SnSiGe$_{2}$ (R3m), neutral F interstitial, 32-atom cell, from the pure elements
functional: PBEsol
E$_{f}$: -2.10 eV

Fe$_{2}$CoNi (P4/mmm)
functional: PBE
formation energy per atom: 0.00 eV per atom

Si$_{2}$GeSn (R3m), Mg on the Sn site, 1 in 7
functional: AM05
remark: doubtful: it includes the strain energy of another functional's geometry
energy of substitution: 1.50 eV

InGa3S4 (P3m1), neutral In vacancy, 32-atom cell
functional: r2SCAN+D3(BJ)
remark: doubtful: the moment doesn't fit the electron count, so bands are partly filled on this k-mesh
net spin magnetization integrated over the cell: 0.778 Bohr magnetons
max. atomic spin moment m$_{s}$: 0.177 Bohr magnetons

HfSn$_{2}$S$_{5}$Se, P on the S site (site 3 of 5) in a sheet, 10% P
functional: HSE06
computed occupied-unoccupied gap: 0.000 eV

HfZrGe$_{2}$O$_{8}$ (I$\bar{4}$), Ga on the Ge site (site 2 of 2), 1 in 4
functional: PBEsol
remark: doubtful
net spin magnetization integrated over the cell: 0.001 Bohr magnetons
max. atomic spin moment m$_{s}$: 0.000 Bohr magnetons

CdZn$_{2}$In$_{2}$O$_{6}$ (R3m)
functional: PBEsol
elastic stiffness constant C$_{13}$: 96.26 GPa
elastic stiffness constant C$_{33}$: 205.3 GPa
elastic stiffness constant C$_{44}$: 29.61 GPa
Poisson's ratio (Voigt–Reuss–Hill average): 0.384

Ti3Ag (P63/mmc), (0001) surface, 7.2 Å film
functional: PET-OMAD-S (machine-learned potential)
surface energy σ: 1.79 J/m²